- gaseous MnMe2⁻, quintet, anion of: dimethylmanganese: ωB97X-D3(BJ) Mn-C distance (center to ligand) 2.096 Å, C-Mn-C angle 180 degrees